Computed values

Q: What does B3LYP-D4/C-PCM give for the first intermediate in the aqueous cleavage of the Si-N bond of SiF3-NHSi(CH3)3 (a cluster model of SiCN) by HF (3 further explicit waters, etchant at 1 mol/L, associative path; at this point: adduct)?
A: The interatomic distance r(Si-N) for the bond to the departing group is 1.748 angstrom.

Task: estimate the B3LYP-D4/C-PCM result for the second transition state in the aqueous cleavage of the Si-N bond of Si(OSiH3)(NH2)2-NHSiH3 (a cluster model of silicon oxynitride) by H2F3⁻ (3 further explicit waters, etchant at 1 mol/L, associative path; at this point: H transfer).
Answer: interatomic distance r(Si-N) for the bond to the departing group 1.719 angstrom and abs(ν_imag) 854 cm⁻¹

Q: What does B3LYP-D4/C-PCM give for the first transition state in the aqueous cleavage of the Si-N bond of SiCl(OH)2-NHSiH3 (a cluster model of nitride with leftover Cl) by HF2⁻ (3 further explicit waters, etchant at 1 mol/L, associative path; at this point: Si-F forms)?
A: The interatomic distance r(Si-N) for the bond to the departing group is 1.823 angstrom, the abs(ν_imag) is 197 cm⁻¹, the interatomic distance r(Si-F) for the developing bond is 2.353 angstrom and the angle between the forming bond and the leaving-group bond is 76 degrees.

Task: estimate the B3LYP-D4/C-PCM result for the first transition state in the aqueous cleavage of the Si-N bond of Si(SiH3)2(NH2)-NHSiH3 (a cluster model of silicon-rich nitride) by F⁻ (3 further explicit waters, etchant at 1 mol/L, associative path; at this point: Si-F forms).
Answer: interatomic distance r(Si-N) for the bond to the departing group 1.742 angstrom, abs(ν_imag) 77 cm⁻¹, interatomic distance r(Si-F) for the developing bond 2.132 angstrom and angle between the forming bond and the leaving-group bond 81 degrees

Task: estimate the B3LYP-D4/C-PCM result for the third intermediate (INT3) in the aqueous HF cleavage of the Si-N bond of SiF3-NHSiH3, a silicon nitride cluster model (1 further explicit water, etchant at 1 mol/L, associative path; at this point: adduct).
Answer: interatomic distance r(Si-N) for the bond to the departing group 1.951 angstrom, new Si–O bond length 1.953 angstrom and ∠(new ligand–central atom–leaving group) 85 degrees

Q: What does B3LYP-D4/C-PCM give for the second transition state in the aqueous cleavage of the Si-N bond of Si(NH2)2(OH)-NH2 (a cluster model of silicon nitride) by two HF (3 further explicit waters, etchant at 1 mol/L, its parts already together, associative path; at this point: H transfer)?
A: The interatomic distance r(Si-N) for the bond to the departing group is 1.992 angstrom and the abs(ν_imag) is 55 cm⁻¹.

Task: estimate the B3LYP-D4/C-PCM result for the second reaction intermediate for Si–N bond cleavage by HF in the silicon nitride cluster model SiF3-NHSiH3 in aqueous solution (6 further explicit waters, etchant at 1 mol/L, associative path; at this point: adduct).
Answer: interatomic distance r(Si-N) for the bond to the departing group 1.905 angstrom

Task: estimate the B3LYP-D4/C-PCM result for the second intermediate for Si-N bond breaking in wet etching of silicon nitride by aqueous HF2⁻ (cluster model Si(NH2)2(OH)-NHSiH3) (6 further explicit waters, etchant at 1 mol/L, associative path; at this point: adduct).
Answer: interatomic distance r(Si-N) for the bond to the departing group 1.871 angstrom, new Si–F bond length 1.714 angstrom and ∠(new ligand–central atom–leaving group) 88 degrees